At the r2SCAN + T-matrix and Boltzmann transport level, Cl on P's site in zinc-blende InP in F-43m (neutral, Cl relaxed off the site, like an interstitial beside a vacancy) (remark: this method missed its lab check; rough, as an atom is too loosely held to be harmonic) shows a n_defect for a 10% reduction in κ_L at 300 K of 4.7e+17 per cm³ and a n_defect for a 50% reduction in κ_L at 300 K of 1.1e+19 per cm³.
According to r2SCAN + T-matrix and Boltzmann transport, W on C's site in 4H-SiC in P63mc (4H polytype, hexagonal (h) C site, charge +3, 1 unpaired electron, W relaxed off the site, like an interstitial beside a vacancy, no free-carrier scattering, averaged over directions) (remark: this method missed its lab check on dopants that give free carriers; the defect's scattering is probably a little low; leaves out scattering by the defect's spin or reorientation) has a n_defect for a 10% reduction in κ_L at 300 K of 6.6e+17 per cm³ and a n_defect for a 50% reduction in κ_L at 300 K of 1.2e+19 per cm³.
At the HSE06 (partly with r2SCAN force constants) + T-matrix and Boltzmann transport level, interstitial B in rutile GeO2 in P42/mnm (charge +3, no free-carrier scattering, averaged over directions) (remark: the same calculation in r2SCAN missed its lab check on dopants that give free carriers; the defect's scattering is probably a little low) shows a n_defect for a 10% reduction in κ_L at 300 K of 2.4e+19 per cm³ and a n_defect for a 50% reduction in κ_L at 300 K of 3.4e+20 per cm³.
At the r2SCAN + T-matrix and Boltzmann transport level, Br at the As position in zinc blende indium(III) arsenide in F-43m (defects of charge +2, ignoring scattering from mobile carriers) (remark: this method missed its lab check on dopants that give free carriers; the defect's scattering is probably a little low; the host's gap nearly or wholly closes in this functional) shows a n_defect for a 10% reduction in κ_L at 300 K of 7.2e+18 per cm³ and a n_defect for a 50% reduction in κ_L at 300 K of 1.2e+20 per cm³.
According to PBEsol (partly with r2SCAN force constants) + T-matrix and Boltzmann transport, the La_Ga defect in wurtzite gallium nitride (charge state +1, 1 unpaired electron, free-carrier scattering neglected, directionally averaged) (remark: the same calculation in r2SCAN missed its lab check on dopants that give free carriers; the defect's scattering is probably a little low; leaves out scattering by the defect's spin or reorientation; rough, as its electronic state depends on the k-points; sensitive to a small gap between the defect's levels) has a n_defect for a 10% reduction in κ_L at 300 K of 1.5e+18 per cm³ and a n_defect for a 50% reduction in κ_L at 300 K of 3.6e+19 per cm³.
According to HSE06 (partly with r2SCAN force constants) + T-matrix and Boltzmann transport, Nb on Ge's site in diamond-cubic Ge in Fd-3m (charge +1, Nb relaxed off the site, like an interstitial beside a vacancy, no free-carrier scattering) (remark: the same calculation in r2SCAN missed its lab check on dopants that give free carriers; rough, as its electronic state depends on the k-points; the force constants are rough) has a n_defect for a 10% reduction in κ_L at 300 K of 5.8e+18 per cm³ and a n_defect for a 50% reduction in κ_L at 300 K of 9.5e+19 per cm³.
According to PBEsol (partly with r2SCAN force constants) + T-matrix and Boltzmann transport, the B_Hf defect in monoclinic hafnium oxide (defect charge +3, off-center B resembling an interstitial next to a vacancy, scattering by free carriers excluded, mean over crystal directions) (remark: the same calculation in r2SCAN missed its lab check on dopants that give free carriers; the defect's scattering is probably a little low; the host's anharmonic force constants fit less well than usual) has a n_defect for a 10% reduction in κ_L at 300 K of 2.2e+19 per cm³ and a n_defect for a 50% reduction in κ_L at 300 K of 3.1e+20 per cm³.
At the r2SCAN + T-matrix and Boltzmann transport level, the Fe_i defect in corundum (alumina) (charge state +3, 1 unpaired electron, free-carrier scattering neglected, directionally averaged) (remark: this method missed its lab check on dopants that give free carriers; the defect's scattering is probably a little low; leaves out scattering by the defect's spin or reorientation) shows a n_defect for a 10% reduction in κ_L at 300 K of 2.4e+19 per cm³ and a n_defect for a 50% reduction in κ_L at 300 K of 3.7e+20 per cm³.